First-principles data

Compound; Space group; Method; Lowest optical phonon at the zone centre (negative if imaginary) [cm⁻¹]
Na2GeN2; I4/mmm, No. 139; PBEsol; 96.69